First-principles data

According to HSE06 ΔSCF on r2SCAN+rVV10 geometries, an Al atom (in CH3Al; bonded to C, and to 3 O of the surface) of reacted AlHMe2 (split into CH3Al (on O), H (on Al) and CH3 (on Al)) on bare (0001) surface of α-Al₂O₃ (surface concentration Γ = 0.73 nm⁻²) (remark: not checked against measurements; other products may be lower) has a core-level Al 2p3/2 binding-energy shift (relative to Al bonded to H and 2 C in gaseous AlHMe2) of -0.95 eV.